Compound & Space group & System & Functional & Result \\
\hline
Ni$_{2}$AgCuAl$_{6}$ & P3m1 & Vac$_\text{Ni}^{×}$ defect (site 1 of 2), 40-atom supercell & DFT (PBEsol) & density of states within about 0.4 eV of the Fermi level 0.222 states/eV per atom \\
ScNi$_{5}$ & P6/mmm & Mn$_\text{Ni}$ defect (6-fold site), 10% Mn doping & DFT-LDA & density of states within about 0.4 eV of the Fermi level 1.104 states/eV per atom; spin polarisation near the Fermi level -6.88 %; net spin moment of the cell 3.543 μB; largest spin moment on one atom 2.347 μB \\
awaruite (Ni$_{3}$Fe) & - & Au$_\text{Ni}$ defect, 1 out of 24 & BEEF-vdW & density of states within about 0.4 eV of the Fermi level 0.911 states/eV per atom; spin polarisation near the Fermi level -65.27 %; net spin moment of the cell 37.34 μB; largest spin moment on one atom 2.908 μB \\
MAX-phase Zr$_{2}$InN & - & W$_\text{Zr}$ defect, 6.25% W doping & TASK & density of states within about 0.4 eV of the Fermi level 0.377 states/eV per atom \\
Sr$_{2}$CuO$_{3}$ & Immm & Zr$_\text{Cu}$ defect, 1 out of 5 & TM & density of states within about 0.4 eV of the Fermi level 0.247 states/eV per atom \\
Sc$_{2}$Ga$_{2}$Al & P4/mbm & Vac$_\text{Ga}^{×}$ defect, 30-atom supercell & r2SCAN+SOC & density of states within about 0.4 eV of the Fermi level 0.445 states/eV per atom \\
Mg2Si & Pnma & Ga substituting for Si, 1 in 16 & r2SCAN+SOC & density of states within about 0.4 eV of the Fermi level 0.206 states/eV per atom \\
CrPt$_{6}$In & P4/mmm & Pb$_\text{In}$ defect, 1 out of 4 & r2SCAN+rVV10 & density of states within about 0.4 eV of the Fermi level 0.891 states/eV per atom; spin polarisation near the Fermi level 39.20 %; net spin moment of the cell 12.19 μB; largest spin moment on one atom 3.147 μB \\